First-principles data

We ran DFT (PBEsol) on Mg2B (P-3m1) and found that its formation enthalpy is -0.1 eV atom⁻¹.